{"compound": "Pt₃NiSi₄", "space_group": "Pm", "system": "-1% (001) biaxial strain", "method": "DFT (PBE)", "longest distance from Si to its first shell of neighbours [Å]": 2.718, "strain normal to the (001) plane [%]": 1.001}
{"compound": "Co₂GeSi", "space_group": "P2₁", "system": "-2.4% (100) biaxial strain", "method": "DFT (PBE)", "longest distance from Si to its first shell of neighbours [Å]": 2.858, "strain normal to the (100) plane [%]": 2.406}
{"compound": "Si2GeO6", "space_group": "C222", "system": "+3% biaxial strain in the (001) plane", "method": "DFT (PBE)", "longest distance from Si to its first shell of neighbours [Å]": 1.634, "strain normal to the (001) plane [%]": -3.836}
{"compound": "CoNi₃Si₈", "space_group": "Cmmm", "system": "ε_[001] = +1%, uniaxial", "method": "DFT (PBE)", "longest distance from Si to its first shell of neighbours [Å]": 2.715, "mean transverse strain [%]": -0.299}
{"compound": "zinc metasilicate", "space_group": "Cm", "system": "ε_[001] = -2%, uniaxial", "method": "DFT (PBEsol)", "longest distance from Si to its first shell of neighbours [Å]": 1.856, "mean transverse strain [%]": 1.248}
{"compound": "NbTi₃Si₂Ge₂", "space_group": "Pmm2", "system": "+0.8% (001) biaxial strain", "method": "DFT (r2SCAN)", "longest distance from Si to its first shell of neighbours [Å]": 2.962, "strain normal to the (001) plane [%]": -0.657}
{"compound": "GeSiN₂O", "space_group": "P2₁", "system": "-1.5% (010) biaxial strain", "method": "DFT (PBEsol)", "longest distance from Si to its first shell of neighbours [Å]": 1.732, "strain normal to the (010) plane [%]": 0.280}
{"compound": "GeSi₂", "space_group": "Imm2", "system": "+1.6% (001) biaxial strain", "method": "DFT (PBEsol)", "longest distance from Si to its first shell of neighbours [Å]": 2.416, "strain normal to the (001) plane [%]": -1.255}